Simulation summary

At the rev-vdW-DF2 level, Ti₃Sb (P6₃/mmc, #194) (remark: doubtful: it includes the strain energy of another functional's geometry) shows a ΔE_f of -0.4 eV per atom. At the GGA-PBEsol level, B3 BeTe (biaxially strained by +1.2% in the (110) plane) shows a min. optical phonon freq. at Γ (imag. as negative) of 456.2 cm^-1, a κ_l,avg (300 K) of 77.03 W/m-K and a mean phonon thermal conductivity κ_ph at room temperature, excluding phonon-isotope scattering of 153.2 W/m-K.